{"formula": "monoclinic hafnium(IV) oxide", "sg": "P21/c", "case": "Ir substitutional on Hf (Ir_Hf), spin magnetic moments of 1 and 0 μB in charge states 0 and -1, respectively", "xc": "HISS", "remark": "the host also self-traps holes; such barriers missed their lab check, and real ones can be far lower", "Marcus capture barrier (hole capture at charge -1) [eV]": 1.30}
{"formula": "free pair of neutral argon and tellurium atoms", "case": "putative electronic ground state", "xc": "scalar-relativistic r2SCAN", "highest occupied orbital energy (0.6 Å apart) [eV]": -3.79, "highest occupied orbital energy (0.7 Å apart) [eV]": -3.85, "highest occupied orbital energy (0.8 Å apart) [eV]": -3.28, "highest occupied orbital energy (0.9 Å apart) [eV]": -3.62, "highest occupied orbital energy (1 Å apart) [eV]": -4.36, "highest occupied orbital energy (1.1 Å apart) [eV]": -4.36}
{"formula": "a-InGaZnO4", "case": "Zn atom (bonded to 4 O; 2.28 Å from the defect) at interstitial H (charge -1; as a hydroxyl; nearest metals Zn at 2.3 Å, Ga at 2.3 Å, In at 2.6 Å, Ga at 2.7 Å and Ga at 3.2 Å)", "xc": "r2SCAN", "remark": "not checked against measurements; a learned potential made the glass; it may ionize in a larger cell; metals trap two of the electrons, and in HSE06 such forms are almost never as stable as charge +1; includes a lasting rearrangement of the glass; without the cell's charged background, about 0.2 eV higher per unit of positive charge; with the core hole its sign may differ", "initial-state Zn 1s binding-energy shift (relative to its element's mean in the defect-free film) [eV]": 0.28, "initial-state Zn 1s binding-energy shift (relative to the same atom without the defect) [eV]": 0.16}
{"formula": "Pt(CO)2(ads) → Pt(CO)(ads) + CO(ads) on PtSi(011) with Si termination, axes b < a < c", "xc": "rev-vdW-DF2", "Pt-C distance in the transition state (breaking bond) [Å]": 2.75, "magnitude of the transition state's imaginary frequency (rigid slab) [cm-1]": 92, "net Bader charge on the adsorbate in the transition state [e]": -0.58, "zero-point correction to the forward barrier [eV]": -0.02}
{"formula": "tetragonal lanthanum nickel borocarbide", "sg": "I4/mmm", "case": "r²SCAN geometry", "xc": "PBEsol", "mean Fermi velocity [×10⁵ m/s]": 5.14}
{"formula": "Cu", "sg": "Fm-3m", "case": "S on Cu's site, 108-site supercell", "xc": "r2SCAN", "remark": "not checked against measurements", "site preference energy (by which it's more stable than interstitial S, with any replaced atom going to the bulk) [eV]": 2.01}
{"formula": "the bcc Mo(110) / D022 Al3Nb(112) junction", "case": "listed from the bottom up, matched at 12:3 surface cells, strained by up to 0.7%, close-packed rows parallel", "xc": "r2SCAN", "remark": "an idealized interface", "net Bader charge per area of the lower Mo [e/nm²]": -3.7, "net Bader charge per area of the upper Al3Nb [e/nm²]": 3.7}
{"formula": "BaTiO3 perovskite (2 Al_Ti + 1 O vacancy per 8 f.u.)", "case": "zero-stress geometry in P4mm, lowest-energy atomic arrangement found, axes chosen so that a_pc ≤ b_pc ≤ c_pc", "xc": "PBEsol", "remark": "not checked against measurements", "lattice constant a [Å]": 3.917, "lattice constant b [Å]": 3.917, "lattice constant c [Å]": 4.067, "volume per formula unit [Å³]": 62.40, "mean bond angle at the anions that join octahedra [degrees]": 173.2}